With HISS, we obtain for N on O's site in amorphous In-Ga-Zn oxide (In:Ga:Zn = 1:1:2) (at an O site originally bonded to Ga at 1.79 Å, Ga at 1.85 Å, Zn at 1.94 Å, Fermi level at the conduction band minimum, against ½N2 and ½O2) (remark: a learned potential made the glass; not checked against measurements, and a related check on crystals missed; one site in one model) a formation energy of the defect in the +1 charge state of 5.95 eV and a formation energy of the defect in the -1 charge state of 3.43 eV.

Calculations on substitutional Cl at the O site in a-InGaZnO with In:Ga:Zn = 2:2:1 (site-averaged, Fermi level at the conduction band minimum (n-type limit), ½Cl2 and ½O2 references) with HISS (remark: a learned potential made the glass; not checked against measurements) yield a formation energy of the defect in the +1 charge state of 2.45 eV.

With DD-PBE0, we obtain for an interstitial H2O (molecular or as 2 OH) in a-In-Ga-Zn-O with In:Ga:Zn = 1:3:2 (at a site beside a void where it rests at charge 0 as two hydroxyls, with O bonded to Ga at 1.94 Å, In at 2.32 Å, and O bonded to Ga at 1.89 Å, In at 2.17 Å, Fermi level at the conduction band minimum, against water vapour) (remark: a learned potential made the glass; not checked against measurements, and a related check on crystals missed; without dispersion; one site in one model) a formation energy of the defect in the 0 charge state of -0.50 eV.

Calculations on Al(acac)Cl adsorbed on Al/Ir-terminated IrAl(110) (acac: acetylacetonate) with rev-vdW-DF2 (remark: this method missed its lab check) yield a formation energy relative to Al(s), CH4(g), H2O(g), HCl(g) and H2(g) of 0.03 eV.

Calculations on TiBr2 adsorbed on Si-terminated C54-TiSi2(111) with optB88-vdW//rev-vdW-DF2 (remark: the same calculation in rev-vdW-DF2 missed its lab check) yield a formation energy w.r.t. Ti(s) + HBr(g) + H2(g) of -3.91 eV.

With rev-vdW-DF2, we obtain for atomic P on Rh(111) (remark: this method missed its lab check) a formation energy with PH3(g) and H2(g) as reference states of -2.26 eV.

With RPBE//rev-vdW-DF2, we obtain for Ru(hfac) adsorbed on Ru(0001) (hfac: hexafluoroacetylacetonate) (remark: the same calculation in rev-vdW-DF2 missed its lab check) a formation energy relative to Ru(s), H2O(g), CH4(g), HF(g) and H2(g) of 12.73 eV.

With r2SCAN+rVV10//rev-vdW-DF2, we obtain for adsorbed CH2C on Pt(111) (remark: the same calculation in rev-vdW-DF2 missed its lab check) a formation energy with CH4(g) and H2(g) as reference states of 1.58 eV.

Calculations on interstitial hydrogen in amorphous indium zinc oxide (In:Zn = 1:3) (mean over 3 sites with 1 In + 1 Zn around the site, Fermi level at the conduction band minimum, against ½H2) with HSE06 (remark: a learned potential made the glass; not checked against measurements; some of its traps are shallow in r2SCAN, and may ionise in a larger cell) yield a formation energy E_form at net charge -1, using only hydride-type structures at net charge -1 of 1.34 eV.

With r2SCAN+rVV10//rev-vdW-DF2, we obtain for Ta(CH3)2 adsorbed on Al-terminated Al3Ta(110) (remark: the same calculation in rev-vdW-DF2 missed its lab check) a formation energy w.r.t. Ta(s) + CH4(g) + H2(g) of 1.92 eV.

With rev-vdW-DF2, we obtain for adsorbed Ti(CH2)(CH3) on N/Ti-terminated TiN(100) (remark: this method missed its lab check) a formation energy w.r.t. Ti(s) + CH4(g) + H2(g) of 1.82 eV.

With rev-vdW-DF2, we obtain for SiCl2I adsorbed on δ-Ni2Si(100) (b < a < c setting) with Ni termination (remark: this method missed its lab check; a bond is so stretched that an adsorbate may be little more than its pieces; some starts fell apart, so it may be short-lived) an energy of formation from HCl(g), SiH4(g), HI(g) and H2(g) of -4.53 eV.